| Crystal | Symmetry | System | Theory | Remark | Result |
|---|---|---|---|---|---|
| trigonal ordered GaTe0.25Se0.75 | P3m1 | - | MACE-MPA-0+D3(BJ) (machine-learned potential) | - | formation energy per atom -0.52 eV/atom |
| TiGeSi | F222 | (110) surface, 4.3 Å film | PBE | - | work function φ 3.80 eV |
| CuAl3 | R-3m | (11-20) surface, 8.5 Å film | PBEsol | doubtful: it includes the strain energy of another functional's geometry | surface formation energy 1.26 J/m² |
| tetragonal ordered Hf0.5Ti0.5O2 | I-4m2 | (100) slab, 3.9 Å film | PBE | - | E_vac − E_VBM 7.14 eV |
| monoclinic ordered MoS1.5Se0.5 | Cm | nanosheet, 1 layer | rev-vdW-DF2 | doubtful | E_vac − E_VBM 5.76 eV |
| LaScO3 | P21/m | - | PBE | - | CBM effective mass 0.73 m_e |
| triclinic Si5C3 | P1 | neutral C vacancy (V_C) (site 3 of 3), 32-atom cell, C-rich | PBEsol | doubtful: it relaxed to a cell whose proportions differ from the given one's by over 8% | E_f 0.51 eV |
| orthorhombic Li2HOI | Pnma | - | PBEsol | - | formation energy per atom -1.53 eV/atom |
| SnPtS4 | P2/m | sheet, 3 layers | HSE06@PBE | - | computed bandgap energy 1.84 eV |
| MoSe2 | - | vanadium on the Mo site in a sheet, 8.33% V | PBEsol | - | work function φ 5.39 eV |
| orthorhombic CaMgSi | Pnma | (001) slab, 4.1 Å film | HSE06 | - | conduction band minimum below the vacuum level 2.03 eV |
| rhombohedral ordered AlTe0.5Se0.5 | R3m | nanosheet, 2 layers | HSE06@PBE | doubtful | E_vac − E_VBM 5.76 eV |
| orthorhombic ScNbSi2 | Pmn21 | (100) slab, 3.7 Å film | rVV10 | - | conduction band minimum below the vacuum level 4.21 eV |
| rhombohedral SrCdF4 | R-3m | (11-20) slab, 4.0 Å film | PBEsol | - | computed bandgap energy 4.43 eV |
| Sn2GeSi | R3m | - | MACE-MPA-0 (machine-learned potential) | - | V/N 28.3 Å^3/atom |
| In2Ga2STe3 | P3m1 | - | SevenNet-l3i5+D3(BJ) (machine-learned potential) | - | elastic modulus C44 7.04 GPa; Poisson's ratio from the Hill-averaged bulk and shear moduli 0.337 |
| tetragonal YTi2Ga4 | I4/mmm | (101) slab, 12.5 Å film | optB88-vdW | doubtful: it includes the strain energy of another functional's geometry | surface formation energy 1.43 J/m² |
| rhombohedral AlNbN2 | R-3m | (11-20) slab, 8.7 Å film | PET-MAD-S 1.6 (machine-learned potential) | - | surface formation energy 2.77 J/m² |
| CrPS4 | - | nanosheet | PBE | - | conduction band minimum below the vacuum level 4.86 eV |
| tetragonal MgPbO2 | P4/nmm | (100) slab, 4.0 Å film | LAK | doubtful: it includes the strain energy of another functional's geometry | surface formation energy 0.78 J/m² |
| B2 LaHg | - | (110) slab, 5.5 Å film | PBE | - | work function φ 3.00 eV |
| tetragonal TaP4 | P4/mmm | (101) slab, 10.8 Å film | PBEsol | - | avg. NN distance rNN 2.254 angstrom; height difference between the highest and lowest nuclei in the film 9.086 angstrom; shortest interatomic distance 2.126 angstrom |
| scheelite-type ZrGeO4 | - | (001) slab, 5.3 Å film | HSE06@PBE | - | computed smallest direct gap 5.700 eV |
| tetragonal Fe5Co2PtNi2 | P4mm | Au on the Fe site (Au_Fe) (next to 4 Co, 4 Fe and 4 Ni), 20% Au | PBEsol | - | unit-cell parameter a 2.686 angstrom; mean dopant-site bond length (CN = 12) 2.701 angstrom; volume change per atom 5.102 % |